First-principles data

Ti3Si2 (P4/mbm, No. 127), point defect V_Ti⁰ by r2SCAN with the RPA's correction -> energy to create a vacancy of the most electropositive constituent (RPA-corrected) 3.49 eV
orthorhombic nickel germanide (Pnma, No. 62), point defect V_Ni⁰ by r2SCAN with the RPA's correction -> energy to create a vacancy of the most electropositive constituent (RPA-corrected) 1.27 eV